Simulation summary

cesium manganese chloride CsMnCl3 in Pm-3m, No. 221, neutral H interstitial, 30-atom cell, from the pure elements / DFT (PBEsol) / formation enthalpy 1.6 eV
lanthanum yttrium antimonide LaYSb in P4/nmm, No. 129 / HSE06 hybrid DFT / bulk modulus B 61 GPa
intermetallic LaRu2NiGa4 in R-3m, No. 166 / SevenNet-l3i5 (machine-learned potential) (remark: without LO-TO splitting) / ω_max(Γ) 265 1/cm
BaHfSe3 in Cmcm / DFT (PBEsol) / calculated E_gap 0.2 eV
SrSnGeO5 in C2/c, No. 15, In dopant on a Ge site, 1 in 4 / HSE06 hybrid DFT / unit-cell parameter a 7.044 Å / length of lattice vector b 9.415 Å / c lattice constant 7.459 Å / mean dopant-site bond length (CN = 4) 2.024 Å / atomic volume change ΔΩ/Ω0 3.203 %
HfNb2V3N6 in P3m1, Sb substituting for Nb (site 2 of 2), 1 in 8 / r2SCAN meta-GGA / unit-cell parameter a 2.910 Å / c lattice constant 16.18 Å / mean dopant-site bond length (CN = 6) 2.313 Å / atomic volume change ΔΩ/Ω0 1.197 %
In2PSb in I-42d, (110) surface, 8.8 Å film / HISS / calculated Eg^dir 1.880 eV
intermetallic BaAu2Sn in P63/mmc, No. 194 / TM / density of states N(E) averaged over approximately EF ± 0.4 eV 0.495 states/eV per atom